Calculated properties

Crystal & Symmetry & Case & Functional & Remark & Result \\
\hline
wolframite-type scandium orthotantalate & - & - & PET-MAD-S 1.6 (machine-learned potential) & - & volume per atom 11.6 Å^3/atom \\
Sc$_5$GaN$_6$ & #12 & shear strain of +1.5% between the [001] and [010] directions & PBE & doubtful: the gap is so narrow that the bands may be inverted & electron effective mass m* 0.24 m_e \\
ordered WSe$_{1.5}$Te$_{0.5}$ & - & atomically thin sheet & PBE+SOC & - & calculated band gap 1.16 eV \\
ordered CdTe$_{0.25}$S$_{0.75}$ & #215 & +0.8% [111] uniaxial strain & PBEsol & - & volume per atom 27.0 Å^3/atom \\